Computed values

PrRu2B2 [Fddd] by DFT-r2SCAN => density 8.11 g/cm^3, formation energy ΔEcp relative to the most competing phases -72 meV/atom, N(EF) 0.40 per eV per atom
Pd2Sc2O7 [Fd-3m] by DFT-r2SCAN => density 5.84 g/cm^3, formation energy ΔEcp relative to the most competing phases -57 meV/atom, cohesion energy 5.34 eV atom⁻¹
Mg7Pt23Au4 [Cmmm] by DFT-r2SCAN => density 17.19 g/cm^3, formation energy ΔEcp relative to the most competing phases 20 meV/atom, cohesion energy 5.10 eV atom⁻¹, N(EF) 0.68 per eV per atom
Na2Ti4O9 [P21/m] by r²SCAN+rVV10 => density 3.38 g/cm^3, formation energy ΔEcp relative to the most competing phases 23 meV/atom, cohesion energy 6.28 eV atom⁻¹